DFT results

When tetragonal CsNaHgTe2 (I-4m2) is calculated with r²SCAN, the lattice parameter along the a axis is 4.813 Å and the unit-cell parameter c is 15.81 Å.
We ran MGGAC on neutral V_Ti in cubic Ba2TiSnO6 (Fm-3m) (periodic cell with 40 atoms) and found that its M_tot per cell is 3.956 Bohr magnetons and its largest single-site spin moment (m_max) is 0.351 Bohr magnetons.
We ran WC on tetragonal CaNi2Ga2 (P4/nmm) and found that its average DOS within approximately ±0.2 eV of the Fermi level is 0.617 states/eV per atom.
We ran PET-MAD-S 1.6 (machine-learned potential) on TlHfSe2Cl (P21/m) and found that its bulk modulus B_0 is 29 GPa.
We ran GGA-PBEsol on tetragonal BaGeAs2(110) (I-42d) (15.8 Å slab) and found that its CBM depth below vacuum is 3.33 eV.
We ran HSE on monoclinic B4PAs2Sb(010) (Cm) (3.4 Å slab) and found that its ionization potential is 5.87 eV.
We ran EAM (force field) on rhombohedral Ag2Cu3(10-11) (R-3m) (9.4 Å slab) and found that its surface energy γ is 1.24 J/m2.
When Na_Fe (next to 4 Fe and 4 Si) in D03 triiron silicide (site fraction 1/24) is calculated with r²SCAN+rVV10, the average DOS within approximately ±0.4 eV of the Fermi level is 0.635 states/eV per atom, the spin polarization near E_F is -38.04 %, the M_tot per cell is 51.86 Bohr magnetons and the largest single-site spin moment (m_max) is 2.705 Bohr magnetons.
We ran r²SCAN on C substituting for Se (site 1 of 4) in TaSe2 (P-6m2) (1 in 32) (remark: doubtful: it includes the strain energy of another functional's geometry) and found that its substitution energy E_sub is 2.14 eV.
When monoclinic Nb5In2(100) (C2/m) (9.9 Å slab) is calculated with WC, the calculated electronic band gap is 0.00 eV.
When monoclinic Y2Rh2Zn(100) (C2/c) (9.5 Å slab) is calculated with GGA-PBEsol, the surface energy γ is 1.48 J/m2.
When an isolated sheet of triclinic As2OS2 (P1) (1L) is calculated with DFT-LDA (remark: doubtful: it includes the strain energy of another functional's geometry), the E_f is -0.40 eV atom⁻¹.
We ran r²SCAN on monoclinic MgCu5(100) (C2/m) (7.8 Å slab) and found that its work function is 4.51 eV.
When Se_Te (6-fold site) in orthorhombic potassium tritelluride (Pnma) (site fraction 1/24) is calculated with HSE12s, the calculated largest gap near E_F is 1.128 eV and the calculated HOMO-LUMO gap is 1.128 eV.
When tetragonal CuHg2BS4 (I-4) is calculated with r²SCAN+rVV10, the electron band mass is 0.11 mₑ.
When hexagonal HfAuAl (P-62m) is calculated with r²SCAN, the average DOS within approximately ±0.2 eV of the Fermi level is 0.321 states/eV per atom.